Simulation summary

Task: estimate the the study of adsorption in HSE06 (starting from r²SCAN's structures) result for the (0001) face of magnesium hafnate (R-3) (slab: large).
Answer: F adsorption energy (HSE06) 2.137 eV

Q: What does the study of adsorption in HSE06 (starting from r²SCAN's structures) give for the (10-1) surface of Ba2MgO3 (C2/c)?
A: The F adsorption energy (HSE06) is 0.084 eV.